Calculated properties

1. Ir8Rh2Co (C2/m), (001) surface, 11.6 Å film: BLYP electron work function 4.33 eV
2. Ba2CaCu2ZnO6 (P4/mmm, No. 123), (101) surface plane, 7.3 Å thin film: r²SCAN electron work function 3.76 eV